Crystal; Symmetry; Method; Calculated Eg [eV]
Ba2ZrSnS6; Pmn2_1; mTASK; 2.33